Task: estimate the HSE06 hybrid DFT result for a hydrogen-on-oxygen substitution in amorphous O$_{66.67}$Si$_{16.67}$Zr$_{16.67}$ (mean over sites) (remark: this method failed its lab check; a learned potential made the glass; the carrier often lies away from the defect).
Answer: donor level (0/+) above E$_{v}$ 4.71 eV, donor level (0/+) below E$_{c}$ 0.86 eV, transition level (-/+) above E$_{v}$ 4.62 eV and transition level (-/+) below E$_{c}$ 0.94 eV

Task: estimate the HSE06 hybrid DFT result for electrons trapped by the film itself in amorphous Hf$_{18.18}$N$_{18.18}$O$_{45.45}$Si$_{18.18}$ (mean over sites) (remark: this method failed its lab check in oxides; a learned potential made the glass).
Answer: acceptor level (-/0) above E$_{v}$ 3.81 eV, acceptor level (-/0) below E$_{c}$ 0.57 eV, double acceptor level (2-/-) above E$_{v}$ 4.17 eV, double acceptor level (2-/-) below E$_{c}$ 0.21 eV, transition level (2-/0) above E$_{v}$ 3.99 eV and transition level (2-/0) below E$_{c}$ 0.39 eV

Task: estimate the HSE06 hybrid DFT result for a platinum-on-lanthanum substitution in amorphous La$_{40}$O$_{60}$ (mean over sites) (remark: this method failed its lab check; a learned potential made the glass).
Answer: donor level (0/+) above E$_{v}$ 1.67 eV, donor level (0/+) below E$_{c}$ 3.07 eV, acceptor level (-/0) above E$_{v}$ 1.63 eV, acceptor level (-/0) below E$_{c}$ 3.12 eV, double acceptor level (2-/-) above E$_{v}$ 3.11 eV and double acceptor level (2-/-) below E$_{c}$ 1.64 eV

Task: estimate the r2SCAN meta-GGA result for a silver-on-hafnium substitution in amorphous Hf$_{33.33}$O$_{66.67}$ (mean over sites) (remark: the same calculation in HSE06 failed its lab check; a learned potential made the glass).
Answer: acceptor level (-/0) above E$_{v}$ 0.52 eV, double acceptor level (2-/-) above E$_{v}$ 1.22 eV and triple acceptor level (3-/2-) above E$_{v}$ 1.76 eV